Computed values

Task: estimate the ωB97M-V//ωB97X-D3(BJ) result for the gas-phase ion-pair dissociation e⁻ + Co(O)H → CoO⁺ + H⁻ + e⁻ (remark: not checked against measurements).
Answer: thermochemical reaction threshold ΔE(0 K) 10.35 eV

Q: What does transition-state theory on rev-vdW-DF2//r2SCAN+rVV10 give for the reaction N-H* + Ru(dmpd)2 → N-Ru(dmpd)* + Hdmpd (Ru(dmpd)2 = bis(2,4-dimethylpentadienyl)ruthenium) at a full inhibitor layer of acetic acid (bound by AcOH + NH2* → C2H3O2* + NH3; 4.3 per nm²) on amorphous Si3N4 with 4.3 NH2 and 4.3 NH per nm² (1.16 nm² cell, gas at 10 Pa) (remark: not checked against measurements; a higher saddle may lie on the way; a spectator ligand has slipped on or left its metal; its edge-sharing tetrahedra may be unusually reactive; one patch of a glass that a learned potential made; the slab has a lower form; with estimated vibrations)?
A: The Arrhenius parameter Ea for the rate constant from the adsorbed state at 250 °C is 3.42 eV, the lg(k/s⁻¹) for the reaction starting from the adsorbed state, 250 °C is -20.1, the log kb (base 10, backward reaction, s⁻¹) at 250 °C is 9.2 and the lg of the reactive collision probability at the surface at 250 °C is -33.7.

Task: estimate the rev-vdW-DF2 result for the splitting of surface-bound Ta(NH2)Cl5 into surface-bound TaCl5 and NH2 on the nitrogen-terminated (10-11) face of the epsilon phase of TaN (remark: further bonds break past the saddle).
Answer: dTS(Ta-N), breaking bond 3.49 angstrom, abs(ν_imag) at the TS, rigid slab 50 cm^-1, q_Bader(ads) at the TS -1.02 e and zero-point energy correction to the forward activation energy -0.04 eV

Task: estimate the RPBE//r2SCAN+rVV10 result for the etch step *RuO + *F → RuOF(g) (the Ru is an adatom, and takes F from the terrace) on (0001) surface of ruthenium carrying 1.0 F per nm² on the terrace (1.01 nm² supercell) (remark: not checked against measurements; a structure isn't fully relaxed; its electronic state is in doubt; the open-shell product is less sure).
Answer: energy change on desorption of the gaseous product 3.60 eV and ΔE_des of the volatile product from its most stable adsorbed configuration located 4.07 eV

Q: What does PBEsol on r2SCAN+rVV10 geometries give for Al in place of Hf at the 180° domain wall on (110) in polar orthorhombic (Pca21) HfO2 (with the tetragonal pattern reversed and the polar layers in register, charge -1, defect at (0, 0, 0) of the non-polar parent's cell, one defect per 73 Å² of wall) (remark: not checked against measurements; uncorrected for its images' field, which can attract the wall)?
A: The trapping energy of the defect at the domain wall, positive if attractive is 0.082 eV and the absolute domain-to-domain energy difference of the defect is 0.000 eV.

Q: What does DD-PBE0 on HSE06 geometries give for Zn-site Li in InGaZnO4 in P2/m, #10 (Ga and Zn ordered in rows, charge 0, spin 1/2, about C1 symmetry, nucleus: Zn with 4 O at 1.97 to 2.03 Å, 2.03 Å from the atom with the most spin) (remark: the isotropic part lacks core polarization)?
A: The a_iso(⁶⁷Zn) is -13.8 MHz and the ⁶⁷Zn anisotropic hyperfine constant b (A∥ = a + 2b) is -0.76 MHz.

Q: What does CCSD(T)//ωB97X-D3(BJ) give for the gas-phase dissociative electron attachment e⁻ + AlBr3(OMe2) → AlBr2(OMe2)⁻ + Br (remark: not checked against measurements)?
A: The thermochemical reaction threshold ΔE(0 K) is 2.91 eV.

Q: What does r2SCAN on r2SCAN+rVV10 geometries give for a free-standing (100) slab of polar orthorhombic (Pca21) HfO2 with 2 cation layers (bare slab, in-plane cell relaxed, areas taken before relaxation, polar axis [001]) (remark: not checked against measurements)?
A: The parent-crystal ΔE vs. bulk monoclinic (P21/c) is 61.7 meV per cation.

Task: estimate the rev-vdW-DF2 result for WI2 adsorbed on Si-terminated tetragonal WSi2(112) (remark: this method missed its lab check; some starts fell apart, so it may be short-lived).
Answer: formation energy, ΔE_form, using solid W, HI gas and H2 gas as references -2.73 eV

Q: What does r2SCAN+rVV10 give for the reaction O-H* + GaMe3 → O-GaMe2* + CH4 (first ligand exchange) on hydroxylated rutile SnO2(110) with 4.7 terminal and 4.7 bridging OH groups per nm² (1.29 nm² supercell) (remark: sensitive to the slab's thickness)?
A: The ΔZPE‡ (transition state minus adsorbed state) is -0.09 eV, the ZPE(TS) − ZPE(separated reactants) is -0.03 eV, the ZPE contribution to the adsorption energy of the precursor state before reaction is 0.06 eV and the change in zero-point energy from the separated reactants to the separated products is 0.04 eV.

Q: What does r2SCAN ΔSCF on r2SCAN+rVV10 geometries give for a C atom (bonded to 3 H and C) of intact adsorbed SiMe3(OEt) on clean TiN(100) slab (surface coverage 0.86 nm⁻²) (remark: its lab check passed, but had no case like this; the hole is probably overscreened in this small cell)?
A: The C 1s binding energy (referenced to the Fermi level, calibrated to one measured line) is 286.46 eV.

Q: What does scalar-relativistic CCSD(T) give for an isolated pair of neutral N and Hf atoms (lowest electronic state found, head-on collision, by centre-of-mass energy) (remark: not checked against measurements; lacks spin-orbit coupling, which matters here)?
A: The turning-point distance for a collision energy of 1 eV is 1.337 angstrom, the turning-point distance for a collision energy of 3 eV is 1.297 angstrom, the turning-point distance for a collision energy of 10 eV is 1.198 angstrom and the turning-point distance for a collision energy of 30 eV is 1.048 angstrom.

Q: What does r2SCAN+rVV10 + transition-state theory with a kT/h prefactor give for a Si dangling bond (backed by three Si) near the interface of Al2O3 on Si(001) (0.9 Å into the Si from interface 1, the upper (001) face of Si against Al2O3, total charge 0, reaction: Si• + NH3 → Si-NH2 + H) (remark: one path at one site in one model; the bonds that change differ from those named; the released atom ends up bonded, not free; not checked against measurements)?
A: The log10(k_forward [s⁻¹]), ZPE included, at 125 °C is -5.8 and the log10(k_forward [s⁻¹]), ZPE included, at 400 °C is 2.1.

Q: What does transition-state theory on r2SCAN+rVV10 give for the reaction Mo(PhEt)2 → C16H19Mo* + H* (by C-H scission; Mo(PhEt)2 = bis(ethylbenzene)molybdenum) at a full inhibitor layer of butanal (bound by butanal → C4H7O* + ½ H2; 5.9 per nm²), less one molecule per cell, on clean (110) surface of molybdenum (surface cell area 1.54 nm², p = 10 Pa) (remark: not checked against measurements; with estimated vibrations)?
A: The Arrhenius parameter Ea for the rate constant from the adsorbed state at 250 °C is 1.59 eV, the log10 of the frequency factor for reaction of the adsorbed molecule in s⁻¹ at 250 °C is 12.5, the lg(k/s⁻¹) for the reaction starting from the adsorbed state, 250 °C is -2.8, the log kb (base 10, backward reaction, s⁻¹) at 250 °C is 3.7 and the lg of the reactive collision probability at the surface at 250 °C is -15.8.

Q: What does r2SCAN-D4//ωB97X-D3(BJ) give for Cl⁺ fragment ion production via e⁻ + SnCl4 → SnCl3 + Cl⁺ + 2e⁻ in the gas phase (remark: not checked against measurements)?
A: The thermochemical reaction threshold ΔE(0 K) is 16.49 eV.

Q: What does r2SCAN+rVV10 + SOC give for chlorine atom replacing oxygen in a free-standing BiOCl monolayer (remark: the same atoms are lower as another defect; such values missed their lab check)?
A: The trap level Et − Ev (+1/0) is 2.41 eV, the trap depth Ec − Et (+1/0) is 0.44 eV, the position of the +1/0 defect transition level relative to E_vac is -5.33 eV, the trap level Et − Ev (0/-1) is 3.00 eV, the trap depth Ec − Et (0/-1) is -0.16 eV and the position of the 0/-1 defect transition level relative to E_vac is -4.73 eV.

Q: What does r2SCAN on HSE06 geometries give for Au on Si's site next to interstitial C in diamond cubic Si in Fd-3m (charge -2, spin 1/2, about Cs symmetry, nucleus: Si with 1 C at 1.82 Å, 3 Si at 2.34 to 2.49 Å and 1 Au at 2.52 Å, 1.82 Å from the atom with the most spin) (remark: another electronic state than HSE06's; the isotropic part lacks core polarization)?
A: The ²⁹Si isotropic hyperfine coupling constant is 14.7 MHz and the anisotropic part b of the silicon-29 hyperfine interaction (where A∥ = a + 2b) is -0.45 MHz.

Q: What does r2SCAN+rVV10 give for a single Cl adatom supported on a MoS2 monolayer sheet?
A: The nearest-neighbor S distance at the saddle point of the minimum-barrier hop is 3.00 angstrom, the vertical distance above the clean surface's outermost atom at the saddle of the minimum-barrier hop is 2.48 angstrom, the net atomic charge from Bader analysis at the saddle of the easiest hop is -0.33 e and the absolute Hirshfeld spin moment of the adatom at the saddle point of the easiest hop is 0.54 Bohr magnetons.

Q: What does HSE06 give for polar o-HfO2 co-doped with cation-site Al (6.25%) and anion-site F (3.12%) (no applied stress, random alloy modelled by one Hf30Al2O62F2 SQS, single-domain, axis convention: 1 the longest axis, 3 parallel to P on the fluorite-referenced branch) (remark: not checked against measurements)?
A: The elastic constant C11 is 311 GPa, the elastic constant C22 is 402 GPa, the elastic constant C33 is 404 GPa, the elastic constant C23 is 132 GPa, the elastic constant C13 is 84 GPa and the elastic constant C12 is 118 GPa.

Task: estimate the r2SCAN ΔSCF result for an In atom (neighbours O at 2.12, 2.13, 2.15 and 2.22 Å; H at 1.87 Å; nearest metal In at 3.10 Å; 1.87 Å from the defect) at an O vacancy holding one H (charge +1; as H on metal; the missing O was bonded to 2 In and 1 Zn; nearest metals In at 2.0 Å, Zn at 2.1 Å, In at 2.1 Å, Ga at 3.5 Å and In at 3.5 Å) in amorphous phase of In-Ga-Zn-O with 4:2:3 cation stoichiometry (remark: not checked against measurements; a learned potential made the glass; without the cell's charged background, about 0.2 eV higher per unit of positive charge).
Answer: In 3d chemical shift in binding energy, referenced to the average of all In sites in the defect-free film 0.68 eV

Task: estimate the r2SCAN+rVV10 result for a free-standing (0001) film of 6 cation layers cut from wurtzite (P63mc) ZnO (bare, faces named by its polarization as cut) (remark: not checked against measurements; the film left that phase as it relaxed, and what it became depends on the search).
Answer: ⟨M–O⟩ bond length of 3-coordinated O at the positive polar (P⁺) termination 1.87 angstrom and mean QTAIM charge of O with 3 nearest-neighbour cations at the polarisation's positive face -1.26 e

Task: estimate the optB88-vdW//rev-vdW-DF2 result for the CH2CHCHO/Rh(111) adsorption system (remark: the same calculation in rev-vdW-DF2 missed its lab check on binding energies).
Answer: Gibbs free energy change on adsorption (harmonic) at 200 °C and 10 Pa -0.62 eV, Gibbs free energy change on adsorption (harmonic) at 300 °C and 10 Pa -0.33 eV and Gibbs free energy change on adsorption (harmonic) at 400 °C and 10 Pa -0.04 eV

Task: estimate the ωB97M-V//PBE0-D3(BJ) result for the gas-phase reaction AlEt3 → AlHEt2 + C2H4 (remark: not checked against measurements).
Answer: ΔrH(298 K) 120.7 kJ mol⁻¹, ΔGr at 298 K and 1 bar 74 kJ mol⁻¹, ΔGr at 500 K and 1 bar 40 kJ mol⁻¹ and ΔGr at 700 K and 1 bar 6 kJ mol⁻¹

Q: What does DD-r2SCAN give for Au in an interstitial position in α-quartz SiO2 (overall spin moment 1 μB when the defect charge is 0, 0 μB when it is -1, metastable arrangement when it is -1) (remark: one charge is never the lowest (negative U); such values missed their lab check)?
A: The relaxation energy in charge state 0, from the equilibrium geometry of charge state -1 is 1.32 eV, the Huang–Rhys factor in charge state 0, starting from the geometry of charge state -1 is 40, the effective vibrational quantum ħΩ at charge 0 along the generalized coordinate Q between charge states 0 and -1 is 26 meV, the relaxation energy in charge state -1, from the equilibrium geometry of charge state 0 is 1.51 eV, the Huang–Rhys factor in charge state -1, starting from the geometry of charge state 0 is 41 and the effective vibrational quantum ħΩ at charge -1 along the generalized coordinate Q between charge states 0 and -1 is 31 meV.

Q: What does transition-state theory on r2SCAN+rVV10 (no better than guessing on published processes) give for the initial uptake of Mo(CO)6 after the inhibitor 1,3-dimethylimidazol-2-ylidene (100 Pa; a layer with a one-molecule gap in each cell wherever it stays) on bare W(110) against amorphous Si3N4 having 4.3 NH2 and 4.3 NH sites per nm² (precursor partial pressure 10 Pa) (remark: this method missed its lab check on sticking probabilities; first steps on ideal surfaces, not a film's selectivity; one patch of a glass that a learned potential made; the slab has a lower form; this approach missed its lab check on selectivity; uptake on W(110) may be too high)?
A: The log10 of the uptake rate ratio of W(110) to Si3N4 at 150 °C is 11.8, the log10 of the uptake rate ratio of W(110) to Si3N4 at 250 °C is 10.3 and the log10 of the uptake rate ratio of W(110) to Si3N4 at 350 °C is 9.3.

Task: estimate the HSE06 ΔSCF on r2SCAN geometries result for a defect pair of O-site N and O-site N in anatase TiO2 (charge +2, atom: Ti with 4 O at 1.87 to 1.91 Å and 2 N at 1.99 to 2.14 Å, 2.0 Å from the defect) (remark: such values missed their lab check, which had only other elements).
Answer: Ti 2p core-electron binding energy shift (ΔCEBE) relative to the pristine lattice -0.85 eV

Task: estimate the transition-state theory on ωB97M-V//r2SCAN+rVV10 result for MoOF4 adsorbed on hydroxylated m-ZrO2(-111) slab carrying 4.5 bridging OH per nm² (surface cell area 1.33 nm²) (remark: not checked against measurements; includes a rearrangement of the surface).
Answer: Arrhenius activation energy for molecular desorption (250 °C) 3.03 eV, log10 of the rate coefficient for molecular desorption in s⁻¹ at 150 °C -17.8, log10 of the rate coefficient for molecular desorption in s⁻¹ at 250 °C -10.8, log10 of the rate coefficient for molecular desorption in s⁻¹ at 350 °C -6.2 and log10 of the rate coefficient for molecular desorption in s⁻¹ at 450 °C -2.8

Q: What does r2SCAN give for N in an interstitial position in Cu in Fm-3m, #225 (most stable position, N coordination: 6 Cu)?
A: The N LVM energy (lowest of 3 modes, fixed host) is 64 meV, the energy quantum of the second-highest of the three localised nitrogen vibrations with the host held fixed is 64 meV and the highest vibrational mode energy ħω of N (host atoms fixed) is 64 meV.

Q: What does ωB97M-V/SMD//B3LYP-D4 give for aqueous Ga-As scission with HF as the etching species (GaCl2(H2O)-AsH2 cluster for GaAs) (with 3 extra explicit water molecules and 1 M etchant, route where the new group first attaches to the metal) (remark: this method missed its lab check; the change with temperature is unreliable; the metal has fewer neighbors than in many solids, so may react far more easily than its film; the metal may hold too few waters; ωB97M-V's barriers on metals are below measured ones)?
A: The Gibbs free energy barrier at 80 °C (largest rise from the reactants or any preceding minimum) is 60.3 kJ mol⁻¹ and the log10 of the per-bond transition state theory rate in s⁻¹ at 80 °C in 1 M etchant is 3.9.

Q: What does r2SCAN+rVV10 give for Hf grown pseudomorphically on V(100) (remark: this method missed its lab check on wetting; the slab's magnetism may be an artefact)?
A: The energy cost per film atom of growing monolayer 1 from strain-free bulk metal (negative when wetting is favoured) is -0.28 eV, the differential formation energy per atom of monolayer 2 (reference: unstrained bulk metal) is 0.31 eV, the differential formation energy per atom of monolayer 3 (reference: unstrained bulk metal) is 0.02 eV, the formation energy of the first monolayer per unit area, from the bulk metal and the bare substrate is -0.51 J m⁻², the binding energy per atom of the first monolayer relative to free atoms (positive = bound) is 6.97 eV and the E_buried − E_overlayer per film atom, for the first monolayer under the top substrate layer is 0.75 eV.

Task: estimate the transition-state theory on r2SCAN+rVV10 (no better than guessing on published processes) result for the initial uptake of HfCl4 with no inhibitor on disordered RuO2 layer on Ru(0001), with 3.8 OH per nm² (a model of ruthenium's native oxide) versus amorphous SiO2 with 4.1 OH per nm² (precursor partial pressure 10 Pa) (remark: this method missed its lab check on sticking probabilities; first steps on ideal surfaces, not a film's selectivity; one patch of a glass that a learned potential made; the slab has a lower form; this approach missed its lab check on selectivity; uptake on oxidised Ru may be too high).
Answer: base-10 logarithm of the oxidized-Ru-to-SiO2 uptake rate ratio at 150 °C 0.0, base-10 logarithm of the oxidized-Ru-to-SiO2 uptake rate ratio at 250 °C 0.0 and base-10 logarithm of the oxidized-Ru-to-SiO2 uptake rate ratio at 350 °C 0.0

Q: What does r2SCAN + SOC + a Boltzmann size-effect model give for LaPd2Si2 in I4/mmm, #139 (monocrystalline, zero surface specularity, mean over crystallographic orientations) (remark: not checked against measurements; its bulk resistivity comes from a calculation that missed its lab check)?
A: The 295 K resistivity of a 5 nm-thick film is 34.5 μΩ cm, the 295 K resistivity of a 10 nm-thick film is 27.6 μΩ cm, the 295 K resistivity of a 20 nm-thick film is 24.0 μΩ cm and the 295 K resistivity of a 50 nm-thick film is 21.9 μΩ cm.